Ge3 Rh5 [No. 55] | optPBE-vdW | calculated band gap 0.00 eV; vs experiment: band gap = 0 eV (a metal, no gap)
Au2 Ba1 Sb1 Sn1 [No. 119], (100) surface, 9.4 Å slab | DFT-LDA | work function 3.66 eV